monoclinic Li2HgSiS3Se in No. 8, Cm configuration, 50% heteroatomic pairs
functional: r²SCAN
energy relative to the Cm ordering with 67% unlike pairs: 12.07 meV per atom